Calculated properties

a free-standing (001) film of 6 cation layers cut from monoclinic (P21/c) HfO2, 2×1 cell, bare, doped with 2 La for Hf and 1 O vacancy per 53 Å² cell, dopants in the second cation layer by LDA on r²SCAN+rVV10 geometries (remark: the same calculation in r2SCAN+rVV10 missed its lab check; the doped film is only metastable with the dopants in the middle) → segregation energy, E(La at site) − E(La at slab centre) -0.470 eV per La
isolated slab with 6 metal-atom layers built from bulk P21/c ZrO₂ in the (1̄11) orientation, bare, doped with 2 La for Zr and 1 O vacancy per 44 Å² cell, dopants in the second cation layer by PBEsol on r²SCAN+rVV10 geometries (remark: the same calculation in r2SCAN+rVV10 missed its lab check) → segregation energy, E(La at site) − E(La at slab centre) -0.263 eV per La
a free-standing (101) film of 6 cation layers cut from tetragonal (P42/nmc) Hf0.5Zr0.5O2, indexed on a 3.6 × 3.6 × 5.2 Å cell, Hf and Zr in alternate planes, bare, doped with 2 La for Hf and 1 O vacancy per 45 Å² cell, dopants in the second cation layer by r²SCAN+rVV10 (remark: this method missed its lab check; the doped film is only metastable; includes the doped film's leaving its phase with the dopants in the middle) → segregation energy, E(La at site) − E(La at slab centre) -0.036 eV per La